With PBEsol ΔSCF on r2SCAN+rVV10 geometries, we obtain for a surface Ni atom (bonded to 6 Si, and to Ru of the adsorbate; 1.3 Å below the adsorbate-free surface's top heavy atom) beside intact adsorbed RuCp2 on bare NiSi(010), in the setting Pnma, whose b is the shortest axis (coverage 0.89 per nm²) (remark: its lab check passed, but had no case like this; the thin slab distorts; the surface is metastable, as it has a lower form; partly dissociated, with a bond stretched by over 18%) a core-level Ni 2p3/2 binding-energy shift (relative to the substrate's own line) of -0.35 eV.